crystal; system; theory; remark; equilibrium charge state for EF = E_VBM of a-InGa₃Zn₂O₈ [e]; stable charge state at the CBM of amorphous InGa₃Zn₂O₈ [e]
O vacancy in the vicinity of the a-InGa₃Zn₂O₈/a-HfO₂ interface; z = 5.5 Å into a-HfO₂ (z = 0 at interface 2), bonding neighbors: 4 Hf; TASK; "one site in one model; shallow levels aren't counted; a nearby site is lower; a lower state of another sort isn't counted; a lower structure may be missing"; 2; 1